DFT results

ωB97X-D3(BJ) predicts that the gas-phase ligand exchange MoF5 + SiCl4 → MoClF4 + SiCl3F has a r(Mo–F) of the reacting bond in the first reactant of 1.81 Å, a MBO(Mo–F) for the reacting bond in the first reactant of 0.96, a Hirshfeld partial charge on the Mo atom of the first reactant of 1.08 e, a r(Si-Cl) for the reacting bond of reactant 2 of 2.02 Å, a Si-Cl Mayer BO (reacting bond, reactant 2) of 1.25 and a q_Hirshfeld(Si) in reactant 2 of 0.34 e.